Lu3YTeSe5 [P1] | r2SCAN with spin-orbit coupling | r²SCAN spin-splitting energy ΔE at the CBM: 0.000 meV | Rashba coupling strength α_R at the bottom of the conduction band in r2SCAN: 0.02 eV Å | valley splitting at the valence band maximum (r2SCAN): 0.000 meV
LiAlTe2 [I-42d] | r2SCAN with spin-orbit coupling | r²SCAN spin-splitting energy ΔE at the CBM: 0.000 meV | Rashba coupling strength α_R at the bottom of the conduction band in r2SCAN: 0.00 eV Å | valley splitting at the valence band maximum (r2SCAN): 0.000 meV